Calculated properties

Q: What does MACE-MPA-0 (machine-learned potential) give for TiTaAl4 (Imma)?
A: The formation energy is -0.34 eV per atom.

Task: estimate the PW91 result for half-Heusler BiPtY (uniaxial strain ε = -0.8% along [001]).
Answer: lowest optical phonon at the zone centre (negative if imaginary) 108.8 cm⁻¹